Simulation summary

## Pd$_{7}$Al$_{3}$ in No. 12, (010) biaxial strain, ε = -2.4%
optB88-vdW results
density of states within about 0.2 eV of the Fermi energy: 0.304 states/eV per atom

## YUO4 in P4/mmm, +2.4% biaxial strain in the (001) plane
rVV10+U results
remark: doubtful
density of states within about 0.2 eV of the Fermi energy: 0.131 states/eV per atom
spin polarization ratio near the Fermi energy: 99.97 %